compound & space group & method & remark & result \\
\hline
PdCuP$_{2}$O$_{7}$ & C2, monoclinic & PBEsol & not the ground state & a 7.779 Å; b-axis length 8.198 Å; lattice constant c 5.027 Å \\
Pd$_{4}$Bi$_{4}$Te$_{3}$Se & R3, rhombohedral & SCAN & doubtful: it includes the strain energy of another functional's geometry & mixing energy relative to PdBiSe and PdBiTe in the P213 structure 6.921 meV/atom \\
BaTiF$_{6}$ & R$\bar{3}$m, rhombohedral & r²SCAN+D3(BJ)+SOC & doubtful: it includes the strain energy of another functional's geometry & enthalpy of formation -4.0 eV atom⁻¹ \\
monoclinic CrScNa$_{2}$Se$_{4}$ & P2/m & HSEsol & - & theoretical largest spacing between adjacent energy levels near the Fermi level 1.196 eV; theoretical energy separation between the highest filled and lowest empty states 1.196 eV; maximum local spin moment 3.198 μB \\